Simulation summary

Calculations on gaseous CHF=CH (name: 2-fluorovinyl radical) with binary-encounter-Bethe (BEB) theory on Hartree-Fock orbitals with an ωB97M-V threshold (remark: not checked against measurements) yield an electron-impact total ionization cross section (TICS) at 100 eV of 4.95 Å², an electron-impact total ionization cross section (TICS) at 200 eV of 4.21 Å², an electron-impact total ionization cross section (TICS) at 500 eV of 2.62 Å² and an electron-impact total ionization cross section (TICS) at 1000 eV of 1.63 Å².
Calculations on gaseous ZrF4(AsH3) (name: (arsine)tetrafluorozirconium) with binary-encounter-Bethe (BEB) theory on Hartree-Fock orbitals with an ωB97M-V threshold (remark: not checked against measurements; Hartree-Fock's electronic state may differ from DFT's) yield an electron-impact total ionization cross section (TICS) at 100 eV of 11.0 Å², an electron-impact total ionization cross section (TICS) at 200 eV of 9.68 Å², an electron-impact total ionization cross section (TICS) at 500 eV of 6.19 Å² and an electron-impact total ionization cross section (TICS) at 1000 eV of 3.89 Å².
With binary-encounter-Bethe (BEB) theory on Hartree-Fock orbitals with an ωB97M-V threshold, we obtain for gaseous Ga(OMe)3 (name: trimethoxogallium) (remark: not checked against measurements) an electron-impact total ionization cross section (TICS) at 100 eV of 15.4 Å², an electron-impact total ionization cross section (TICS) at 200 eV of 13.0 Å², an electron-impact total ionization cross section (TICS) at 500 eV of 8.10 Å² and an electron-impact total ionization cross section (TICS) at 1000 eV of 5.07 Å².
With binary-encounter-Bethe (BEB) theory on Hartree-Fock orbitals with an ωB97M-V threshold, we obtain for gaseous GeF2I2 (name: difluorodiiodogermane) (remark: not checked against measurements) an electron-impact total ionization cross section (TICS) at 100 eV of 12.7 Å², an electron-impact total ionization cross section (TICS) at 200 eV of 9.95 Å², an electron-impact total ionization cross section (TICS) at 500 eV of 5.82 Å² and an electron-impact total ionization cross section (TICS) at 1000 eV of 3.53 Å².
Calculations on gaseous SbCl2(SH) (name: dichloro(sulfanyl)antimony) with binary-encounter-Bethe (BEB) theory on Hartree-Fock orbitals with an ωB97M-V threshold (remark: not checked against measurements) yield an electron-impact total ionization cross section (TICS) at 100 eV of 13.1 Å², an electron-impact total ionization cross section (TICS) at 200 eV of 9.91 Å², an electron-impact total ionization cross section (TICS) at 500 eV of 5.57 Å² and an electron-impact total ionization cross section (TICS) at 1000 eV of 3.31 Å².
Calculations on gaseous GeCl3(OSiH3) (name: trichloro(siloxy)germane) with binary-encounter-Bethe (BEB) theory on Hartree-Fock orbitals with an ωB97M-V threshold (remark: not checked against measurements) yield an electron-impact total ionization cross section (TICS) at 100 eV of 15.9 Å², an electron-impact total ionization cross section (TICS) at 200 eV of 12.5 Å², an electron-impact total ionization cross section (TICS) at 500 eV of 7.22 Å² and an electron-impact total ionization cross section (TICS) at 1000 eV of 4.34 Å².
Calculations on gaseous MoO2ClBr (name: bromochlorodioxomolybdenum) with binary-encounter-Bethe (BEB) theory on Hartree-Fock orbitals with an ωB97M-V threshold (remark: not checked against measurements; Hartree-Fock's electronic state may differ from DFT's) yield an electron-impact total ionization cross section (TICS) at 100 eV of 12.1 Å², an electron-impact total ionization cross section (TICS) at 200 eV of 9.88 Å², an electron-impact total ionization cross section (TICS) at 500 eV of 5.95 Å² and an electron-impact total ionization cross section (TICS) at 1000 eV of 3.65 Å².
With binary-encounter-Bethe (BEB) theory on Hartree-Fock orbitals with an ωB97M-V threshold, we obtain for gaseous YHCl2 (name: dichlorohydridoyttrium) (remark: not checked against measurements; Hartree-Fock's electronic state may differ from DFT's) an electron-impact total ionization cross section (TICS) at 100 eV of 10.4 Å², an electron-impact total ionization cross section (TICS) at 200 eV of 8.01 Å², an electron-impact total ionization cross section (TICS) at 500 eV of 4.58 Å² and an electron-impact total ionization cross section (TICS) at 1000 eV of 2.75 Å².
With binary-encounter-Bethe (BEB) theory on Hartree-Fock orbitals with an ωB97M-V threshold, we obtain for gaseous GaO (name: gallium monoxide) (remark: not checked against measurements) an electron-impact total ionization cross section (TICS) at 100 eV of 4.09 Å², an electron-impact total ionization cross section (TICS) at 200 eV of 3.53 Å², an electron-impact total ionization cross section (TICS) at 500 eV of 2.34 Å² and an electron-impact total ionization cross section (TICS) at 1000 eV of 1.53 Å².
With binary-encounter-Bethe (BEB) theory on Hartree-Fock orbitals with an ωB97M-V threshold, we obtain for gaseous SiF3(NH2) (name: aminotrifluorosilane) (remark: not checked against measurements) an electron-impact total ionization cross section (TICS) at 100 eV of 7.05 Å², an electron-impact total ionization cross section (TICS) at 200 eV of 6.37 Å², an electron-impact total ionization cross section (TICS) at 500 eV of 4.15 Å² and an electron-impact total ionization cross section (TICS) at 1000 eV of 2.63 Å².
With binary-encounter-Bethe (BEB) theory on Hartree-Fock orbitals with an ωB97M-V threshold, we obtain for gaseous SnCl2(NH2)2 (name: diamidodichlorotin) (remark: not checked against measurements) an electron-impact total ionization cross section (TICS) at 100 eV of 13.7 Å², an electron-impact total ionization cross section (TICS) at 200 eV of 10.7 Å², an electron-impact total ionization cross section (TICS) at 500 eV of 6.23 Å² and an electron-impact total ionization cross section (TICS) at 1000 eV of 3.75 Å².
With binary-encounter-Bethe (BEB) theory on Hartree-Fock orbitals with an ωB97M-V threshold, we obtain for gaseous InMe(OH)2 (name: dihydroxo(methyl)indium) (remark: not checked against measurements) an electron-impact total ionization cross section (TICS) at 100 eV of 10.1 Å², an electron-impact total ionization cross section (TICS) at 200 eV of 8.64 Å², an electron-impact total ionization cross section (TICS) at 500 eV of 5.42 Å² and an electron-impact total ionization cross section (TICS) at 1000 eV of 3.39 Å².
Calculations on gaseous HfH2Cl2 (name: dichlorodihydridohafnium) with binary-encounter-Bethe (BEB) theory on Hartree-Fock orbitals with an ωB97M-V threshold (remark: not checked against measurements; Hartree-Fock's electronic state may differ from DFT's) yield an electron-impact total ionization cross section (TICS) at 100 eV of 10.3 Å², an electron-impact total ionization cross section (TICS) at 200 eV of 7.99 Å², an electron-impact total ionization cross section (TICS) at 500 eV of 4.61 Å² and an electron-impact total ionization cross section (TICS) at 1000 eV of 2.77 Å².
Calculations on gaseous TaMeCl4 (name: tetrachloro(methyl)tantalum) with binary-encounter-Bethe (BEB) theory on Hartree-Fock orbitals with an ωB97M-V threshold (remark: not checked against measurements; Hartree-Fock's electronic state may differ from DFT's) yield an electron-impact total ionization cross section (TICS) at 100 eV of 17.8 Å², an electron-impact total ionization cross section (TICS) at 200 eV of 14.0 Å², an electron-impact total ionization cross section (TICS) at 500 eV of 8.11 Å² and an electron-impact total ionization cross section (TICS) at 1000 eV of 4.89 Å².
Calculations on gaseous SiCl2(NH2)2 (name: diaminodichlorosilane) with binary-encounter-Bethe (BEB) theory on Hartree-Fock orbitals with an ωB97M-V threshold (remark: not checked against measurements) yield an electron-impact total ionization cross section (TICS) at 100 eV of 13.2 Å², an electron-impact total ionization cross section (TICS) at 200 eV of 10.4 Å², an electron-impact total ionization cross section (TICS) at 500 eV of 6.05 Å² and an electron-impact total ionization cross section (TICS) at 1000 eV of 3.65 Å².
Calculations on gaseous TaF5(C2H4) (name: (ethylene)pentafluorotantalum) with binary-encounter-Bethe (BEB) theory on Hartree-Fock orbitals with an ωB97M-V threshold (remark: not checked against measurements; Hartree-Fock's electronic state may differ from DFT's) yield an electron-impact total ionization cross section (TICS) at 100 eV of 11.9 Å², an electron-impact total ionization cross section (TICS) at 200 eV of 10.9 Å², an electron-impact total ionization cross section (TICS) at 500 eV of 7.11 Å² and an electron-impact total ionization cross section (TICS) at 1000 eV of 4.51 Å².
With binary-encounter-Bethe (BEB) theory on Hartree-Fock orbitals with an ωB97M-V threshold, we obtain for gaseous GaBr3(thf) (name: tribromo(tetrahydrofuran)gallium) (remark: not checked against measurements) an electron-impact total ionization cross section (TICS) at 100 eV of 23.7 Å², an electron-impact total ionization cross section (TICS) at 200 eV of 18.7 Å², an electron-impact total ionization cross section (TICS) at 500 eV of 11.0 Å² and an electron-impact total ionization cross section (TICS) at 1000 eV of 6.74 Å².
Calculations on gaseous SiH2(OMe)2 (name: dimethoxysilane) with binary-encounter-Bethe (BEB) theory on Hartree-Fock orbitals with an ωB97M-V threshold (remark: not checked against measurements) yield an electron-impact total ionization cross section (TICS) at 100 eV of 11.5 Å², an electron-impact total ionization cross section (TICS) at 200 eV of 9.43 Å², an electron-impact total ionization cross section (TICS) at 500 eV of 5.66 Å² and an electron-impact total ionization cross section (TICS) at 1000 eV of 3.46 Å².
With binary-encounter-Bethe (BEB) theory on Hartree-Fock orbitals with an ωB97M-V threshold, we obtain for gaseous HfF4(thf) (name: tetrafluoro(tetrahydrofuran)hafnium) (remark: not checked against measurements; Hartree-Fock's electronic state may differ from DFT's) an electron-impact total ionization cross section (TICS) at 100 eV of 16.9 Å², an electron-impact total ionization cross section (TICS) at 200 eV of 14.8 Å², an electron-impact total ionization cross section (TICS) at 500 eV of 9.46 Å² and an electron-impact total ionization cross section (TICS) at 1000 eV of 5.93 Å².
Calculations on gaseous HfCl(OH)3 (name: chlorotrihydroxohafnium) with binary-encounter-Bethe (BEB) theory on Hartree-Fock orbitals with an ωB97M-V threshold (remark: not checked against measurements; Hartree-Fock's electronic state may differ from DFT's) yield an electron-impact total ionization cross section (TICS) at 100 eV of 12.0 Å², an electron-impact total ionization cross section (TICS) at 200 eV of 9.97 Å², an electron-impact total ionization cross section (TICS) at 500 eV of 6.08 Å² and an electron-impact total ionization cross section (TICS) at 1000 eV of 3.75 Å².